## MgCr₂S₄ (magnesium chromium sulfide) [Fd3̄m], transition: Curie
PBE force theorem results
Curie–Weiss temperature from the magnetic force theorem: 76 K

## Tl₂TiF₆ (thallium titanium fluoride) [P3̄m1]
r2SCAN+rVV10 results
theoretical density: 6.76 g/cc
energy relative to competing phases: -57 meV atom⁻¹
atomization energy per atom: 4.68 eV/atom

## ordered Na₀.₄Li₀.₆N₃ [C2/m]
HSE06, on the structure from r2SCAN, of the electrons alone, at long wavelengths results
n (HSE06): 1.601
optical birefringence from the HSE06 hybrid functional: 0.484

## Lu₂Mn₃O₆ (lutetium manganese oxide) [P1̄]
r2SCAN+U results
theoretical density: 7.04 g/cc
energy relative to competing phases: 96 meV atom⁻¹

## SmPdPb intermetallic [P6̄2m]
PBE results
average volume per atom: 24.0 Å³/atom

## Ag2SiF6 [Fm-3m]
HSE06 results
total magnetic moment per atom: 0.00 Bohr magnetons per atom

## MnRuO₄ (manganese ruthenium oxide) [I4₁md]
r2SCAN+U results
spin polarisation of the current along its most favourable direction: 32 %
maximum altermagnetic splitting ΔE_max: 0.58 eV
average altermagnetic spin splitting: 0.147 eV
energy gain of the most stable altermagnetic configuration over the lowest non-altermagnetic one: 1.4 meV per magnetic atom

## SrCaRe₂O₆ (strontium calcium rhenium oxide) [P2₁/m]
r2SCAN results
total magnetic moment per atom: 0.00 Bohr magnetons per atom

## SrMgVN3 [P21]
PBEsol results
total magnetic moment per atom: 0.00 Bohr magnetons per atom

## CaMgPb [F-43m]
r2SCAN results
average volume per atom: 30.9 Å³/atom

## TaFeBi intermetallic [F4̄3m], no spin
r2SCAN+rVV10 results
theoretical density: 13.60 g/cc
atomization energy per atom: 5.03 eV/atom

## Ba₅Cd₂Sb₄O₂ [C2/m]
r2SCAN results
computed E_g^dir: 0.22 eV

## V6O13 [C2/m]
r2SCAN+U results
enthalpy of formation: -2.40 eV/atom
measured: formation enthalpy = -1062 kcal/mol, or -2.424 eV/atom (298 K)

## Rb₆OI₂ [Fm3̄m]
r2SCAN+rVV10 results
average volume per atom: 45.5 Å³/atom

## MoCuSi₂ (molybdenum copper silicide) [P4/nmm]
r2SCAN results
enthalpy of formation: -0.22 eV/atom

## CsCoO(BO₃) [P1]
r2SCAN+U results
theoretical density: 3.59 g/cc
energy relative to competing phases: 163 meV atom⁻¹

## cubic K₃ScF₆ [Fm3̄m]
r2SCAN+rVV10 results
average volume per atom: 17.6 Å³/atom

## AcTaO4 [I41/a]
HSE06 with spin-orbit coupling results
energy gap E_g from the HSE06 hybrid functional with spin–orbit interaction: 6.53 eV
VB-edge spin splitting Δ_v from HSE06: 0.000 meV
Rashba parameter at the valence band maximum (HSE06): 0.00 eV Å
conduction-band-edge spin splitting calculated with HSE06: 0.000 meV
HSE06 Rashba coefficient α_R at the CBM: 0.00 eV Å
valley splitting Δ_v of the valence band edge at the HSE06 level: 0.000 meV

## Ba₂Si₆P₆S₅ [C2]
HSE06 results
computed E_g^dir: 1.99 eV

## Mn₂Ir intermetallic [P4/mmm]
r2SCAN results
average volume per atom: 13.9 Å³/atom

## ScRhBi intermetallic [Pnma]
r2SCAN results
enthalpy of formation: -0.65 eV/atom

## NiHfN₂ (nickel hafnium nitride) [P4/mmm]
r2SCAN results
maximum on-site magnetic moment: 1.34 μB
magnetization: 0.00 T
absolute value of the spin polarization at E_F: 0.0 %
min(E_non-FM) − E_FM: -276 meV per magnetic atom

## Ag₂Cu₇O₈ (silver copper oxide) [P2/m]
r2SCAN results
theoretical density: 5.96 g/cc
energy relative to competing phases: 57 meV atom⁻¹
atomization energy per atom: 3.88 eV/atom
total DOS at the Fermi energy: 0.18 per eV per atom

## TlMoF₄ (thallium molybdenum fluoride) [C2/c]
r2SCAN+U results
average volume per atom: 16.5 Å³/atom